DFT results

compound	symmetry	system	method	remark	result
zinc-blende GaP	F-43m	vacancy of P, net spin 1 μB at charge 0 and 0 μB at charge -1	HISS	one charge is never the lowest (negative U)	mass-weighted displacement ΔQ between the charge states (0/-1) 8.91 amu^½ Å; largest displacement of an atom between the charge states (0/-1) 0.80 Å
amorphous phase of In-Ga-Zn-O with 1:3:2 cation stoichiometry	-	O atom (bonded to 3 Ga at 1.85 to 1.89 Å), defect-free, melt-quenched sample 6	HSE06 on r2SCAN geometries	such values missed their lab check; a learned potential made the glass	quadrupole coupling C_Q of ¹⁷O 6.23 MHz
elementary step cyclo[CH$_2$CH$_2$CH$_2$CH$_2$CH$_2$CH$_2$CH$_2$CH$_2$]* → cyclo[CH$_2$CH$_2$CH$_2$CH$_2$CH$_2$CH$_2$CH$_2$CH]* + H* on the Ir(100) surface	-	-	r2SCAN+rVV10//rev-vdW-DF2	not checked against measurements	reaction energy (each species adsorbed separately) -0.44 eV
gaseous Pt(CO)3(CNMe)	-	name: tricarbonyl(methyl isocyanide)platinum	ωB97M-V//ωB97X-D3(BJ)	-	C 2p share of the extra electron's orbital in the fragmented anion 62 %; O 2p share of the extra electron's orbital in the fragmented anion 24 %; share of the extra electron's orbital in the fragmented anion that lies outside the free atoms' occupied shells 14 %; root-mean-square radius of the extra electron's orbital in the fragmented anion 2.4 Å
hydrogen loss from adsorbed CH$_3$CH$_2$OH (CH$_3$CH$_2$OH* → CH$_3$CHOH* + H*) on the Ru(0001) slab carrying 1.9 preadsorbed C5H4Me groups per nm²	-	periodic surface cell of 1.59 square nanometres	optB88-vdW//rev-vdW-DF2	not checked against measurements	reaction energy (each species adsorbed separately) -0.04 eV
MgO	Fm-3m	B on Mg's site next to Ti on Mg's site, charge 0, spin 3/2, about C1 symmetry, nucleus: O with 4 Mg at 1.97 to 2.08 Å and 1 Ti at 2.08 Å, 2.08 Å from the atom with the most spin	r2SCAN on HSE06 geometries	a state with opposed spins is lower; the ground state is unsure	quadrupole coupling eQVzz/h of ¹⁷O 2.15 MHz; net spin on the atom (in its Voronoi cell) 0.069 electrons
polar orthorhombic (Pca21) HfO2 with Si on 6.25% of the cation sites and Sn on 6.25% of the cation sites	-	stress-free, one quasi-random Hf28Si2Sn2O64 cell, uniform polarization reversal with oxygen crossing the cation planes, through Pbcm	DFT-LDA	the same calculation in r2SCAN+rVV10 missed its lab check; the polar phase is strongly distorted; real films switch at far lower fields	intrinsic coercive field from the path's steepest slope (forward) 16.1 MV/cm; intrinsic coercive field from the path's steepest slope (backward) 19.2 MV/cm
ordered Hf$_{0.5}$Zr$_{0.5}$O$_2$	Pc, #7	Sr$_\text{Hf}$-Ta$_\text{Hf}$, ordered alloy, ground-state structure in each charge state	r2SCAN meta-GGA	the spin is unsure; the pair may not be bound; not checked against measurements	lowest principal value of the elastic dipole (positive if it expands the crystal) (charge -3, Fermi level at the valence band top) 12.0 eV; middle principal value of the elastic dipole (positive if it expands the crystal) (charge -3, Fermi level at the valence band top) 19.9 eV; highest principal value of the elastic dipole (positive if it expands the crystal) (charge -3, Fermi level at the valence band top) 32.6 eV
shorted FeCAP made of (001)-oriented Pca21 ZrO$_2$ and (111)-oriented, vanadium-terminated VN electrodes	-	t$_{FE}$ = 8 cation layers, B1-VN strained to the FE lattice, abrupt monodomain model, P vs. cubic fluorite	PBEsol on r2SCAN+rVV10 geometries	not checked against measurements; the electrode is strained by up to 5.0%	out-of-plane electric field in the film (negative if it opposes the polarization) 2.1 MV/cm
a-Al$_2$O$_3$-coated a-InGa$_3$Zn$_2$O$_8$	-	Ga atom (bonded to 4 O at 1.85 to 1.97 Å; 3.0 Å from the defect's centre; 0.1 Å into the amorphous Al2O3 from the interface) at an O vacancy (charge +2; 1.9 Å into the amorphous Al2O3 from the interface) in a stack	HSE06 hybrid DFT	one small model of the interface	intrinsic-atomic-orbital (IAO) charge of Ga (ground state) 1.17 e
OH-terminated m-HfO$_2$($\bar{1}$11) (terminal OH: 2.3 nm⁻², bridging OH: 2.3 nm⁻²)	-	Cl atom (bonded to In, and to Hf of the surface; one of 2 alike) of intact adsorbed InCl3, surface coverage 0.76 nm⁻²	HSE06 ΔSCF on r2SCAN+rVV10 geometries	its lab check passed, but had no case like this	core-level Cl 2p3/2 binding energy (from the vacuum level of the adsorbate-free surface, calibrated to one measured line) 203.76 eV
the first transition state in the aqueous cleavage of the Si-O bond of Si(OH)2-O in the ring Si(OH)2O(SiH2O)3 (a cluster model of SiO2) by HF with H3PO4	-	3 further explicit waters, etchant at 1 mol/L, its parts already together, associative path; at this point: Si-F forms and H transfer	B3LYP-D4/C-PCM	-	Si-O distance (bond to the leaving group) 1.639 Å; magnitude of the imaginary frequency 169 cm-1; Si-F distance (forming bond) 2.198 Å; angle between the forming bond and the bond to the leaving group 81 degrees
bare Cu(100) surface	-	ordered monolayer of the phosphonic acid C6H2F5O3P (R-PO(OH)2 → RPO3H* + ½ H2, R = pentafluorophenyl), packing density 3.16 molecules/nm², 2 per supercell	r2SCAN+rVV10 on rev-vdW-DF2 geometries	this kind of calculation missed its lab check; such changes were mostly too negative	change in work function on coating -0.14 eV
Y in place of Hf at the 180° domain wall on (010) in polar orthorhombic (Pca21) Hf0.5Zr0.5O2	-	with the tetragonal pattern kept and the polar layers in register, cations ordered in planes that alternate along c, at -1% biaxial strain across the polar axis, charge -1, defect at (0, 0, 0) of the non-polar parent's cell, one defect per 53 Å² of wall, wall moving with oxygen staying in its cation tetrahedron	LDA on r2SCAN+rVV10 geometries	not checked against measurements; may be far too low, as this method favours a form midway through the step	barrier for the same area of wall without the defect 0.025 eV
bare Ni(111) surface	-	ordered monolayer of C6H6O (R-OH → RO* + ½ H2, R = phenyl), packing density 4.81 molecules/nm², 2 per supercell	r2SCAN+rVV10 on rev-vdW-DF2 geometries	this kind of calculation missed its lab check; such changes were mostly too negative	change in work function on coating -1.17 eV
amorphous phase of In-Ga-Zn-O with 1:4:1 cation stoichiometry	-	O atom (neighbours Ga at 1.84 Å (which has 5 O), Ga at 1.89 Å (5 O), Ga at 2.01 Å (6 O)), defect-free, melt-quenched sample 3, broadened by 1 eV, energy scale aligned to the experimental peak of ZnO	r2SCAN with a full core hole	not checked against measurements; a learned potential made the glass	peak cross-section of the O K-edge absorption (1st of 3 peaks) 1.03 Mb; peak cross-section of the O K-edge absorption (2nd of 3 peaks) 0.91 Mb; peak cross-section of the O K-edge absorption (3rd of 3 peaks) 0.92 Mb
pentatitanium trisilicide (Ti$_5$Si$_3$)	P6$_3$/mcm, #193	vacancy-mediated beryllium diffusion, on the Ti sublattice, in a pair with one Ti vacancy	r2SCAN meta-GGA	not checked against measurements	solute-vacancy binding energy (positive if they attract) 0.08 eV
alpha-aluminum oxide	-	Mg$_\text{Al}$-Mg$_\text{Al}$, charge 0, spin 1, about Ci symmetry, nucleus: Mg with 6 O at 1.90 to 2.25 Å, part of the defect, 2.01 Å from the atom with the most spin, mean of 2 alike	HSE06 hybrid DFT	the isotropic part lacks core polarization	principal ²⁵Mg hyperfine value (smallest in size) 2.05 MHz; principal ²⁵Mg hyperfine value (middle in size) 2.21 MHz; principal ²⁵Mg hyperfine value (largest in size) 2.81 MHz
amorphous In-Zn mixed oxide with a molar In-to-Zn ratio of 1:3	-	Zn atom (neighbours O at 1.87, 1.87 and 1.90 Å; nearest metal Zn at 2.74 Å; 3.6 Å from the defect) at interstitial H (charge +1; as a hydroxyl; nearest metals Zn at 2.4 Å, Zn at 2.5 Å, In at 2.6 Å, In at 2.9 Å and Zn at 2.9 Å)	r2SCAN ΔSCF	not checked against measurements; a learned potential made the glass; includes a lasting rearrangement of the glass; without the cell's charged background, about 0.2 eV higher per unit of positive charge	core-level Zn 2p binding-energy shift (relative to its element's mean in the defect-free film) 0.46 eV
zinc-blende Si$_{0.5}$Ge$_{0.5}$	-	Cd$_\text{Si}$ defect, an ordered alloy, charge 0, spin 1, about C3v symmetry, nucleus: Ge with 4 Si at 2.40 to 2.41 Å, 3.81 Å from the atom with the most spin, mean of 6 alike	r2SCAN on HSE06 geometries	the ground state is unsure; probably depends on the cell's size; the isotropic part lacks core polarization	isotropic ⁷³Ge hyperfine coupling a -2.92 MHz; axial ⁷³Ge hyperfine coupling b (A∥ = a + 2b) -1.00 MHz
nickel monosilicide (NiSi)	Pnma, #62	random distribution of Cu on the Ni sublattice, Ni-site fraction 12%, overall site fraction 6.2/100	LDA on PBEsol geometries	-	density of states at the Fermi level 0.30 states/(eV atom)
amorphous In-Ga mixed oxide with a molar In-to-Ga ratio of 2:1	-	O atom (of a hydroxyl; neighbours In at 2.15 Å (which has 5 O), In at 2.30 Å (7 O), In at 2.56 Å (7 O); H at 0.967 Å; 0.97 Å from the defect) at interstitial H (charge -1; as a hydroxyl; nearest metals In at 2.6 Å, In at 2.6 Å, Ga at 2.8 Å, Ga at 2.9 Å and In at 2.9 Å)	HSE06 on r2SCAN geometries	such values missed their lab check; a learned potential made the glass; it may ionize in a larger cell; metals trap two of the electrons, and in HSE06 such forms are almost never as stable as charge +1; includes a lasting rearrangement of the glass	quadrupole coupling C_Q of ¹⁷O -6.41 MHz; field-gradient asymmetry η 0.60
reaction NH* + O* → OH* + N* on Al/Cu-terminated θ-CuAl2(101)	-	-	harmonic transition-state theory on RPBE//rev-vdW-DF2	the surface itself rearranges; a lower minimum than the products' lies just after the saddle	log10 of the backward rate constant in s⁻¹ (300 °C, per site at unit coverages) 7.1
second transition state of HF$_2$⁻-induced Sn-O bond cleavage, with NH$_4$⁺ present, in the SnO$_2$ cluster model Sn(OH)$_3$-OSn(OH)$_3$ in aqueous solution	-	3 further explicit waters, etchant at 1 mol/L, its parts already together, a path on which the metal first binds the new group; at this point: Sn-F forms	ωB97M-V/SMD//B3LYP-D4	-	Sn-O Wiberg bond order (bond to the leaving group) 0.48; intrinsic atomic orbital charge on the central Sn 2.00 e; intrinsic atomic orbital charge on the leaving O -0.86 e; Sn-F Wiberg bond order (forming bond) 0.05
amorphous In-Ga mixed oxide with a molar In-to-Ga ratio of 1:2	-	O atom (bonded to 3 Ga; 3.24 Å from the defect) at an O vacancy with one H 3.6 Å away (charge -1; as H on metal; the missing O was bonded to 1 In and 2 Ga; the metals nearest to the vacant site are In at 1.5 Å, Ga at 1.7 Å, In at 2.5 Å, Ga at 3.0 Å and Ga at 3.3 Å)	HSE06 on r2SCAN geometries	such values missed their lab check; a learned potential made the glass; metals trap two of the electrons, and in HSE06 such forms are almost never as stable as charge +1	quadrupole coupling C_Q of ¹⁷O 6.36 MHz
amorphous InGaZnO4 of low density (4.75 g/cm³)	-	Ga atom (neighbours O at 1.88, 1.90 and 1.92 Å; nearest metal Ga at 2.81 Å; 1.78 Å from the defect) with the most spin in its sphere at an O vacancy with two H 3.0 Å away (charge +1; as H2; the missing O was bonded to 1 Ga and 2 Zn; the metals nearest to the vacant site are Ga at 1.8 Å, Zn at 2.6 Å, Zn at 2.8 Å, In at 3.1 Å and Ga at 3.7 Å)	LAK on r2SCAN geometries	a learned potential made the glass; the structure isn't a minimum in HSE06; this form is never the stable one in HSE06	net s spin on the atom (in its PAW sphere) 0.152 electrons; net p spin on the atom (in its PAW sphere) 0.111 electrons; net d spin on the atom (in its PAW sphere) 0.004 electrons
β-Si$_3$N$_4$(0001) surface with 6.0 NH$_2$/nm² and 6.0 NH/nm²	-	reaction N-Ti(NMe2)3* + NH3 + NH3 → N-Ti(NH2)(NMe2)2* + HNMe2 + NH3 (co-reactant's ligand exchange; following N-H* + Ti(NMe2)4 → N-Ti(NMe2)3* + HNMe2; the grafted Ti is bonded to one NH of the surface), computational cell spanning 1.50 nm^2	HSE06-D3(BJ)//r2SCAN+rVV10	r2SCAN+rVV10 missed its lab check on barriers	activation barrier (from the adsorbed state) 1.01 eV; transition-state energy (relative to the separated reactants) 0.39 eV; reverse barrier (from the adsorbed products) 0.60 eV; overall barrier (largest rise from any state to a later one, desorption included) 1.01 eV
wurtzite gallium nitride	P6$_3$mc, #186	Ca$_\text{Ga}$-P$_\text{N}$, overall spin moment 1 μB when the defect charge is +2, 0 μB when it is +1, metastable arrangement when it is +2	DD-r2SCAN	it has rearranged away from the named sites; one charge is never the lowest (negative U); such values missed their lab check	vertical emission energy if radiative (electron capture at charge +2) 2.61 eV; vertical photoionization energy (hole release from charge +2) 1.08 eV
(100) facet of AgCl	-	reaction Ag* + Cl* + HI(g) → AgI* + HCl(g) at a top Ag atom (originally bonded to 4 Cl), in-plane supercell area: 1.81 nm2	rev-vdW-DF2//r2SCAN+rVV10	not checked against measurements; the whole slab distorted, so it may not be the real surface	reaction energy of the ligand's uptake -0.62 eV
the aqueous cleavage of the Si-O bond of Si(OSiH3)(OH)2-OSiH3 (a cluster model of SiO2) by water	-	no further explicit waters, etchant at 1 mol/L, an alternative to the lowest path found, associative path	r2SCAN-D4/SMD//B3LYP-D4	this method missed its lab check	Gibbs energy barrier at 25 °C (largest rise from the reactants or any minimum reached first) 137.1 kJ/mol
anatase titanium dioxide	-	Zn$_\text{Ti}$ defect, charge -1, spin 1/2, about C2v symmetry, nucleus: O with 2 Ti at 2.07 Å and 1 Zn at 2.21 Å, with the most spin	r2SCAN on HSE06 geometries	this charge is never the stable one; in a test radical the isotropic part was over 25% off the all-electron value	isotropic ¹⁷O hyperfine coupling a -99.8 MHz; axial ¹⁷O hyperfine coupling b (A∥ = a + 2b) -125 MHz
amorphous Ga-Zn mixed oxide with a molar Ga-to-Zn ratio of 1:2	-	Ga atom (with a share of the trapped electrons; neighbours O at 1.98, 1.98 and 2.12 Å; nearest metal Ga at 3.11 Å; 2.49 Å from the defect) at interstitial H (charge -1; as a hydroxyl; nearest metals Zn at 2.5 Å, Ga at 2.5 Å, Zn at 2.6 Å, Ga at 2.7 Å and Zn at 2.8 Å)	r2SCAN meta-GGA	such values missed their lab check; a learned potential made the glass; it may ionize in a larger cell; metals trap two of the electrons, and in HSE06 such forms are almost never as stable as charge +1; the sign means little, as η is near 1	quadrupole coupling C_Q of ⁷¹Ga 19.8 MHz; field-gradient asymmetry η 0.97